DFT (r2SCAN) gives NbTaC in P31m an electronic density of states near the Fermi level (within about 0.4 eV) of 0.388 states/eV per atom.
DFT (PBE) gives silicon-site aluminum (site 2 of 3) in Pt4GeSi3 in Pm (1 in 12) an electronic density of states near the Fermi level (within about 0.4 eV) of 0.246 states/eV per atom.
vdW-DF2 predicts that a neutral niobium vacancy defect (site 2 of 2) in Nb3Ta2N5 in P-6m2 (40-atom cell) has an electronic density of states near the Fermi level (within about 0.4 eV) of 0.226 states/eV per atom.
AM05 predicts that a neutral silicon vacancy defect (site 2 of 4) in SnSi4C3Ge2 in Cm (30-atom cell) has an electronic density of states near the Fermi level (within about 0.4 eV) of 0.194 states/eV per atom.